Q: What does PBEsol give for Cd6SSe2Te3 (Cm)?
A: The theoretical band gap is 0.19 eV.

Q: What does HSE06@PBE give for BaPbSn2O6 (P4/mmm)?
A: The theoretical band gap is 2.89 eV.